Simulation summary

1. ScAlO3 perovskite: QSGW calculated energy gap 9.05 eV
2. TlCo3S5 (P21/m): HSE calculated energy gap 0.93 eV
3. MoHg7P13 (P-3): HSE calculated energy gap 0.60 eV
4. PdIn14Ge6S28 (P-1): r2SCANh calculated energy gap 1.44 eV
5. Li2Ge3Te2O13 (P-3): HSE calculated energy gap 3.87 eV
6. Sc2CoRu2Si (Cmcm): GGA-PBEsol calculated energy gap 0.00 eV
7. AgGaTeS (Cc): G0W0 with spin-orbit coupling calculated energy gap 1.65 eV
8. Zr2Pt2InSb (P-4m2): r²SCAN calculated energy gap 0.75 eV
9. RuOsSi4 (Cmce), start: r²SCAN: GW (G0W0@r2SCAN) calculated energy gap 1.14 eV
10. ZrSi2O6 (P-31m): r²SCAN calculated energy gap 4.34 eV
11. Al2Cr2WO12 (P-1): HSE calculated energy gap 3.77 eV
12. Pb2ZrO6 (P21/c): HSE calculated energy gap 1.54 eV
13. Ag3SiH2I3 (P21/m): HSE calculated energy gap 2.11 eV
14. CaNiO2 (R-3m): r2SCAN+U calculated energy gap 3.91 eV
15. K2Ba3Hf2O5ClF5 (P4/nmm): HSE calculated energy gap 5.12 eV
16. Ca6C9H9I2Br10 (P-3): HSE calculated energy gap 3.25 eV
17. SrNdGaO4 (P4/nmm): r²SCAN (remark: 4f levels left out) calculated energy gap 2.15 eV
18. Ga3BN4 (Cm): r2SCAN+rVV10 calculated energy gap 2.77 eV
19. KGe30MoTe8Se24 (Cm): HSE calculated energy gap 0.40 eV
20. Si2OSe3 (P-4n2): HSE calculated energy gap 3.10 eV
21. Sr11CaSi4Se10 (P21/m): HSE calculated energy gap 1.57 eV
22. Li4Sr3Si2N6 (C2/m): HSE calculated energy gap 3.21 eV
23. Ta2VO6 (P42/mnm): HSE calculated energy gap 1.62 eV
24. HfTi7N8 (Fm-3m): HSE calculated energy gap 0.00 eV